{"compound": "RuRh2Pt6", "space_group": "C2/m", "method": "r2SCAN meta-GGA", "shear modulus [GPa]": 102, "Young's modulus [GPa]": 270, "Poisson ratio": 0.33, "density [g/cm³]": 18.4, "hydrostatic bulk modulus [GPa]": 259, "universal anisotropy index": 0.23}